Computed values

BiAsSeTe2 (R3m), sheet, 2 layers | r2SCAN meta-GGA (remark: doubtful) | electron affinity χ: 4.35 eV
fluorite CdF<sub>2</sub> (1 1 0), film thickness 3.8 Å | PBE0@PBE | electron affinity χ: 3.73 eV; vs measured: CdF2 (fluorite, Fm-3m): electron affinity 4 eV (single crystal, photoemission yield)